DFT results

low-density amorphous InGaZnO<sub>4</sub> (5.53 g/cm³), O atom (bonded to 4 In; 3.57 Å from the defect) at interstitial H (charge -1; as a hydroxyl; nearest metals In at 2.6 Å, In at 2.7 Å, In at 2.9 Å, Ga at 3.1 Å and In at 3.3 Å) | r2SCAN (remark: not checked against measurements; a learned potential made the glass; metals trap two of the electrons, and in HSE06 such forms are almost never as stable as charge +1; without the cell's charged background, about 0.2 eV higher per unit of positive charge; with the core hole its sign may differ) | initial-state chemical shift of the O 1s binding energy from its mean in the defect-free film -0.04 eV | initial-state O 1s core-level binding energy shift relative to the same atom in the defect-free structure -0.20 eV